First-principles data

1. K2HgO2 (space group I4/mmm), -1% biaxial strain in the (110) plane: GGA-PBEsol out-of-plane strain normal to (110) 0.618 %
2. YGa2AlN4 (space group Pm, #6), +1.6% biaxial strain in the (001) plane: GW (G0W0 from PBE) calculated minimum direct band gap 2.775 eV
3. W3MoSe8 (space group Imm2), -0.75% biaxial strain in the (010) plane: GGA-PBE (remark: doubtful) electron effective mass 0.46 m₀
4. W3Mo (space group P-1, #2): GGA-PBEsol volume 16 Å³/atom
5. C40 VSi2, -1.6% uniaxial strain along [11-20]: r²SCAN density of states within about 0.2 eV of the Fermi energy 0.548 states/eV per atom, energy difference ΔE with respect to the unstrained lattice 4.105 meV/atom, uniaxial stress (tension positive) -6.490 GPa
6. FeCoNi2B2 (space group Fmm2, #42), +1.5% shear strain between [100] and [010]: LDA magnetization M 0.6 μ_B/atom
7. GdPtHgCd (space group F-43m, #216), +1.6% uniaxial strain along [111]: GGA-PBE density of states within about 0.2 eV of the Fermi energy 0.609 states/eV per atom, Fermi-surface average of vF 6.436 10⁵ m/s, spin polarisation in the vicinity of the Fermi level -2.67 %, largest atomic spin magnetic moment 6.969 μ_B, energy difference ΔE with respect to the unstrained lattice 0.701 meV/atom, uniaxial stress (tension positive) 0.683 GPa
8. TiC (space group Fm-3m, #225), on the lattice of HfC: GGA-PBEsol bulk elastic modulus 100 GPa [experimental value: unstrained TiC (rock-salt, Fm-3m): bulk modulus 242 GPa]
9. beta-cristobalite SiO2 (space group Fd-3m, #227): GGA-PBEsol lowest zone-center optical phonon frequency (negative if imaginary) -85.85 cm-1, one-third of the trace of the high-frequency dielectric tensor 2.082 [experimental value: SiO2 (amorphous): electronic permittivity 2.13]
10. Li2ZrWO6 (space group R3, #146): GGA-PBE lattice parameter a 5.223 Å, lattice constant c 14.03 Å, density ρ 5.784 g/cc, mean nearest-neighbor separation 1.969 Å, shortest Li–X distance (X in the first shell) 2.019 Å, largest Li–ligand distance in the first coordination shell 2.258 Å
11. Hg4S3Se (space group P3m1, #156), on the lattice of Cd4S3Se: SevenNet-l3i5 (machine-learned potential) VRH shear modulus G 11.38 GPa, E_VRH 31.93 GPa, elastic modulus C11 70.43 GPa, elastic modulus C12 50.01 GPa, elastic modulus C13 42.30 GPa, elastic modulus C33 79.78 GPa
12. NiAg (space group P-6m2, #187): GGA-PBEsol (remark: doubtful) magnetization M 0.1 μ_B/atom